According to G0W0 from r²SCAN (with r²SCAN's spin-orbit coupling added), Hg2 Mg1 Se4 Zn1 (I-4) has a calculated minimum direct band gap (G0W0+SOC) of 1.45 eV and a calculated energy difference between the lowest direct and fundamental quasiparticle gaps (G₀W₀ including spin–orbit coupling) of 0.00 eV.
According to G0W0 from r²SCAN, Al1 Li1 O2 (Pmmn) has a calculated minimum direct band gap (G0W0+SOC) of 9.89 eV and a calculated energy difference between the lowest direct and fundamental quasiparticle gaps (G₀W₀ including spin–orbit coupling) of 0.17 eV.
According to G0W0 from r²SCAN (with r²SCAN's spin-orbit coupling added), Cd3 Cs2 S4 (Ibam) has a calculated minimum direct band gap (G0W0+SOC) of 3.52 eV and a calculated energy difference between the lowest direct and fundamental quasiparticle gaps (G₀W₀ including spin–orbit coupling) of 0.00 eV.
According to G0W0 from r²SCAN (with r²SCAN's spin-orbit coupling added), H2 Lu2 O6 Sc2 Se1 (R3m) has a calculated minimum direct band gap (G0W0+SOC) of 2.89 eV and a calculated energy difference between the lowest direct and fundamental quasiparticle gaps (G₀W₀ including spin–orbit coupling) of 0.00 eV.